With r2SCAN, we obtain for Ba2AuO2Cl (R-3m) (+1% biaxial strain parallel to (11-20)) a unit cell dimension c of 29.28 Å, a theoretical density of 5.680 g cm⁻³, an average nearest-neighbour interatomic distance of 2.416 Å, a minimum distance from Cl to its nearest neighbors of 3.349 Å, a longest Cl–neighbour distance in the first coordination sphere of 3.830 Å and an out-of-plane strain normal to (11-20) of -0.994 %.